First-principles data

Compound & Functional & Remark & Energy of the defect at the boundary minus that of the same defect in bulk NiSi [eV] \\
\hline
diffusion of the pair of substitutional C and a vacancy on Si sites along the (110) twin boundary in MnP-type NiSi & r2SCAN & not checked against measurements & -1.69 \\